Computed values

crystal	symmetry	method	bulk modulus [GPa]
monoclinic Ba₂AuN₂	C2/c, No. 15	PET-OMat-S (machine-learned potential)	34
cubic ordered Ba₀.₂₅Sr₀.₇₅Po	Pm3̄m, No. 221	DFT-HSE06	30
tetragonal Nb₈Ir	I4/mmm, No. 139	PET-OMAD-S (machine-learned potential)	171
rhombohedral In₆NP₄As	R3, No. 146	PET-OMAD-S (machine-learned potential)	68
monoclinic Al₂SeSTe	Cc, No. 9	SevenNet-0 (machine-learned potential)	20
hexagonal TaRuCo	P6₃/mmc, No. 194	MACE-MPA-0 (machine-learned potential)	299
rhombohedral Ga₃Al₂P₂Sb₃	R3m, No. 160	PET-OMat-S (machine-learned potential)	54
hexagonal Ca₃Ag₃AsP₂	P6̄, No. 174	MACE-MPA-0+D3(BJ) (machine-learned potential)	77
monoclinic Sr₂Pd₆Sn	C2/m, No. 12	PET-OMat-S (machine-learned potential)	85
VRu2Zn	P4/mmm	DFT-HSE06	238
cubic Cr₂Al₃	P4₁32, No. 213	DFT-PBEsol	158
orthorhombic Hf₃NbCN₂	Imm2, No. 44	DFT-PBEsol	242
antiperovskite Ba₃SnO	-	AM05	40
Fe3GaSi2	P6/mmm	SevenNet-l3i5 (machine-learned potential)	158
cubic Sr₂FeRuO₆	Fm3̄m, No. 225	PET-OMat-S (machine-learned potential)	144
TiNbO4	I41md	SevenNet-l3i5 (machine-learned potential)	205
trigonal IrNi₂Sb₆	P3̄1m, No. 162	MACE-MPA-0 (machine-learned potential)	99
tetragonal Co₂AlSi	P4/mmm, No. 123	DFT-r2SCAN	217
rhombohedral LaFAt₂	R3m, No. 160	rVV10	29
monoclinic ZrHf₂Se₃S₃	Cm, No. 8	SevenNet-0+D3(BJ) (machine-learned potential)	34
trigonal NaLiBe₂P₂	P3̄m1, No. 164	DFT-PBEsol	55
orthorhombic Zr₃GaN	Cmcm, No. 63	MACE-MPA-0 (machine-learned potential)	147
rhombohedral Cu₃TaSSe₃	R3m, No. 160	DFT-r2SCAN	39
rhombohedral LaAg₂Zn	R3̄m, No. 166	PET-OMAD-S (machine-learned potential)	64